First-principles data

pyridine adsorbed on a free monolayer of WS2, intact molecule, surface coverage 0.72 nm^-2
functional: r2SCAN+rVV10
shortest adsorbate-surface C(ads)···S(surf) contact (non-bonded): 3.39 Å